PBEsol at r2SCAN's lattice gives an aluminum-for-yttrium substitution complexed with a nitrogen-for-oxygen substitution in C-type yttrium oxide (charge +3, C1 symmetry, local vibrational mode: the 3rd highest of 6) (remark: its lab check passed, but had no case like this) a harmonic vibrational frequency of 683 cm^-1. binary-encounter-Bethe (BEB) theory on G0W0 levels//ωB97X-D3(BJ) predicts that gaseous C2H5F (name: fluoroethane) (remark: not checked against measurements) has a total EI cross section (200 eV) of 5.61 Å², a total EI cross section (500 eV) of 3.45 Å² and a total EI cross section (1000 eV) of 2.13 Å². TASK gives a vacant As site near the interface of Al2O3 with As-terminated GaAs(001) (9.4 Å into the GaAs from interface 1, the upper As-terminated (001) face of GaAs against Al2O3, at a site bonded to 4 Ga) (remark: one site in one model; the defect moves or rebonds away from this site; not converged with the cell's size; the same calculation in HSE06 missed its lab check) a trap energy ET − EV for the -1/-3 transition, with respect to the GaAs valence band of 1.02 eV. DFT (r2SCAN) predicts that a Ga vacancy with added H near the interface of amorphous SiO2 on β-Ga2O3(-201) (2.5 Å inside β-phase Ga2O3 from interface #1) (remark: one site in one model; a metastable level in HSE06; the same calculation in HSE06 missed its lab check) has a charge transition level (CTL) -1/-2 with the β-Ga2O3 VBM set to zero of 0.98 eV. hybrid DFT (HSE06) gives a gallium-for-silicon substitution complexed with a vanadium-for-silicon substitution in 4H-silicon carbide (on a hexagonal Si lattice site and a quasi-cubic Si lattice site, respectively, total spin moment 1 μB in the -1 charge state and 2 μB in the -2 charge state) (remark: the pair isn't bound at some charges; such values missed their lab check) a photoluminescence linewidth at 0 K for recombination of a valence-band hole with the defect in charge state -2 of 0.43 eV. PBEsol on r2SCAN+rVV10 geometries predicts that the short-circuited Ru(0001)/Pca2_1-ZrO2(111)/Ru(0001) heterostructure (6 cation planes thick, hcp Ru strained to fit the film, abrupt single-domain model, polarization counted from cubic fluorite, with 1/2 O removed and 1/2 F added for each outermost cation at its top interface, polarized toward the top interface) (remark: not checked against measurements) has a change in electron barrier height at the top interface relative to the stoichiometric interface of -0.11 eV. ωB97X-D3(BJ) predicts that the gas-phase protolysis NbF3I2 + HI → NbF2I3 + HF has a molar reaction entropy ΔrS at T = 298 K and p = 1 bar of -15.2 J/(mol K) and a ZPE contribution to the enthalpy of reaction of 5.9 kJ/mol. r2SCAN on HSE06 geometries predicts that a silicon-for-zirconium substitution complexed with a tantalum-for-zirconium substitution in m-zirconia (charge 0, spin 1/2, about C1 symmetry, nucleus: O with 3 Zr at 2.07 to 2.17 Å, 2.8 Å from the atom with the most spin) (remark: this charge is never the stable one; in a test radical the isotropic part was over 25% off the all-electron value) has an isotropic hyperfine interaction with the oxygen-17 nucleus of -28.9 MHz and a uniaxial hyperfine constant b of the oxygen-17 nucleus (A∥ = a + 2b) of -2.68 MHz. r2SCAN with semicore states predicts that an O atom (bonded to 4 In at 2.13 to 2.23 Å) in a-In2O3 (quenched sample no. 6, free of defects) (remark: such values missed their lab check; a learned potential made the glass) has an oxygen-17 quadrupolar coupling C_Q of -1.98 MHz. rev-vdW-DF2//r2SCAN+rVV10 gives HBr adsorbed on bare GaSb(110) (coverage 0.63 per nm², reacted: split into Br (on Ga) and H (on Sb), 1 Br-H bond opened) (remark: the same calculation in r2SCAN+rVV10 missed its lab check; other products may be lower) a reactive adsorption energy relative to the gas-phase molecule (negative = exothermic) of -0.94 eV. hybrid DFT (HSE06) gives interstitial Si near the interface of HfO2/SiO2 on Si(001) (1.3 Å into the amorphous HfO2 from interface 2, the first interface of SiO2 with HfO2, bonded to 1 Hf + 3 O at charge +2, bonded to 3 O + 1 Si at charge 0) (remark: one site in one model; its depth differs with its charge; this method missed its lab check) a Fermi-contact term A_iso for Hf-177, atom of highest spin density, q = +1 of 13.5 MHz. hybrid DFT (HSE06) predicts that tetragonal P42/nmc HfO2 co-doped with Gd on 12.5% of cation sites and F on 6.25% of anion sites (0 GPa, Hf28Gd4O60F4 quasirandom supercell, single configuration) (remark: the same calculation in r2SCAN+rVV10 missed its lab check; the tetragonal cell is distorted, and is tetragonal only on average) has a mean static k value at fixed strain of 34.6, a lowest principal clamped static permittivity ε^S of 21.1, an intermediate principal value of the clamped static dielectric tensor of 38.6 and a greatest principal value of the static relative permittivity tensor at zero strain change of 44.1. HSE06 (relaxed in HSE06) predicts that an H at an O vacancy site in amorphous Sn Zn oxide with Sn and Zn in the atomic ratio 2:1 (per-site values, averaged) (remark: a learned potential made the glass; not checked against measurements; the RPA puts such levels lower in energy; some of its traps are shallow in r2SCAN, and may ionise in a larger cell; at some sites another trap is over 1 eV lower) has a (+1/-1) defect level below the bottom of the conduction band of -0.72 eV and a depth of the ε(+1/-1) transition level below the CBM, after any downhill hop at each charge of -0.94 eV. DFT (PBEsol) gives the band of the skeletal bend at O bonded to C and two Ru (mixed with the Ru-C stretch of CH2 bonded to O and Ru; one mode per cell) at the reacting site after the step OMe* → H2C=O* + H* (earlier: OMe is adsorbed alone) on bare Ru(0001) (1.0 nm² cell) (remark: not checked against measurements; the product may have lower forms) an IR intensity per cell with the field normal to the surface of 4.3 km/mol. harmonic transition-state theory on RPBE//rev-vdW-DF2 predicts that the reaction Ir(MeCp)(cod)* + O* → Ir(cod)* + cyclo[C(CH3)(O)CHCHCHCH]* on Ir(111) precovered with 5.0 O per nm² (1.61 nm² cell, cod: 1,5-cyclooctadiene) (remark: the barrier may be too high, as the path starts above the reactants' lowest state; the path may rise further; only an estimate, as no saddle converged; may be too fast, as any rise to the separated fragments isn't counted) has a lg(kf/s⁻¹) at 200 °C, site-normalised, unit coverages of -16.4, a lg(kf/s⁻¹) at 300 °C, site-normalised, unit coverages of -11.2 and a lg(kf/s⁻¹) at 400 °C, site-normalised, unit coverages of -7.6. r2SCAN on HSE06 geometries gives F on O's site next to Ti on Hf's site in HfO2 (space group Pca21) (charge 0, spin 1/2, on the O site with 3 Hf at a mean 2.10 Å, about C1 symmetry, nucleus: Ti with 6 O at 2.04 to 2.39 Å and 1 F at 2.15 Å, part of the defect and with the most spin) (remark: transition-metal guests' couplings missed their lab check; much of the isotropic part may be the PAW potential's error; the electron may be partly the host's own; the orbital term is left out, and may be large; in a test radical the isotropic part was over 25% off the all-electron value) an isotropic part of the ⁴⁷Ti hyperfine tensor of 26.3 MHz. RPBE predicts that interfacial diffusion of Cu along the Ti-terminated Rh(111)–TiN(111) coincidence boundary (16:13 coincidence cell, rotation angle 13.9°, TiN strained by -0.4% and -0.4%) (remark: the same calculation in r2SCAN missed its lab check; an idealized interface) has a relative energy of substitutional Cu, referenced to the most stable Cu state there of 0.00 eV. HSE06 on r2SCAN+rVV10 geometries predicts that polar orthorhombic (Pca21) HfO2 with La on 6.25% of the cation sites and V on 6.25% of the cation sites (stress-free, one quasi-random Hf28La2V2O64 cell, uniform polarization reversal with the polar and spacer layers swapping roles) (remark: another path to the same state is lower) has a calculated E_gap (at the transition state) of 3.6 eV. ωB97X-D3(BJ) gives gaseous Pt(OH)(acac)⁻ (doublet, anion of: (acetylacetonato)(hydroxo)platinum) a q_Hirshfeld(Pt) of 0.00 e, a hydroxo ligand Hirshfeld charge q(OH) of -0.42 e, a Hirshfeld charge on the 2,4-pentanedionato ligand of -0.58 e, a Hirshfeld Nα − Nβ for the Pt atom of 0.83, a Hirshfeld spin population on the hydroxo ligand of 0.06 and a Hirshfeld spin density on the acetylacetonate ligand of 0.11. B2GP-PLYP-D3(BJ)//ωB97X-D3(BJ) predicts that the gas-phase ion-pair formation e⁻ + NbF5(SMe2) → NbF4(SMe2)⁺ + F⁻ + e⁻ (remark: not checked against measurements) has a thermodynamic threshold energy at 0 K of 9.05 eV. r2SCAN+rVV10 predicts that the band of the bend of OH bonded to Si (the 3rd highest in wavenumber of 3 such; one mode per cell) at the reacting site before the step O-H* + O-Si(nPr)Cl2* → (O)2Si(nPr)Cl* + HCl (earlier: Si(nPr)Cl3 binds at O-H and loses Cl as HCl) on amorphous SiO2 with a surface OH density of 4.1 nm⁻² (cell area 1.5 nm²) (remark: one small patch, and a learned potential made the glass) has a contribution of the assigned motion to the band of 71 %. DFT (r2SCAN) predicts that gold at an interstitial site in magnesium aluminate spinel (remark: the spin is unsure; a lower state may be missing) has an unpaired-electron count n_unp at a net charge of +5 of 0.0, an unpaired-electron count n_unp at a net charge of +4 of 1, an unpaired-electron count n_unp at a net charge of +3 of 0.0, an unpaired-electron count n_unp at a net charge of +2 of 1, an unpaired-electron count n_unp at a net charge of +1 of 0.0 and an unpaired-electron count n_unp at a net charge of -1 of 0.0. HSE06 ΔSCF on r2SCAN+rVV10 geometries gives a C atom (in C4H10AlO; bonded to 3 H and C; one of 2 alike) of the adsorbed product of the step O-AlEt2* + H2O2 → O-AlEt(OEt)* + H2O (earlier: AlEt3 monomer binds at O-H and loses Et as C2H6) on hydroxyl-covered (0001) face of alpha-Al2O3 bearing 15.3 bridged OH groups per square nanometre (at a coverage of 0.73/nm²) (remark: not checked against measurements; the product may have lower forms) a C 1s XPS chemical shift vs. C bonded to 3 H and one C in gaseous triethylaluminium of -1.53 eV. DFT (r2SCAN) gives a Zn atom (bonded to 3 O; to 4 O without the defect; 2.89 Å from the defect) at an O vacancy with one H 3.9 Å away (charge -1; as H on metal; the missing O was bonded to 1 In and 3 Zn; the metals nearest to the vacant site are Zn at 1.5 Å, Zn at 1.7 Å, Zn at 1.8 Å, Zn at 2.6 Å and Zn at 2.9 Å) in a-In-Zn-O (cation ratio In:Zn = 1:3) (remark: not checked against measurements; a learned potential made the glass; metals trap two of the electrons, and in HSE06 such forms are almost never as stable as charge +1; without the cell's charged background, about 0.2 eV higher per unit of positive charge; with the core hole its sign may differ) a ΔEB(Zn 1s, initial state) with respect to the pristine-film Zn average of 0.60 eV and a change in the atom's initial-state Zn 1s binding energy on introducing the defect of 0.35 eV.